DFT results

## Li3VSe4 (#215)
hybrid DFT (HSE06) results
calculated bandgap energy: 2.45 eV

## Bi2MgSe4 (P4122)
DFT (r2SCAN) results
calculated bandgap energy: 1.16 eV

## GaSnF7 (#4)
DD-r²SCANH with spin-orbit coupling results
calculated bandgap energy: 8.93 eV

## Sr4As2Se (#122)
hybrid DFT (HSE06) results
calculated bandgap energy: 2.14 eV